DFT results

r2SCAN meta-GGA gives Ga3AlAs4 (Amm2) an average volume per atom of 22.8 Å^3/atom. DFT-LDA gives CaCd₂GeSi (I4mm, tetragonal) an average volume per atom of 20.7 Å^3/atom.